{"compound": "orthorhombic V4Ni2Pd", "space_group": "Cmmm, orthorhombic", "method": "RPA@r2SCAN", "mixing enthalpy with respect to P6/mmm V4Ni3 and P6/mmm V4Pd3 [meV/atom]": -6.843}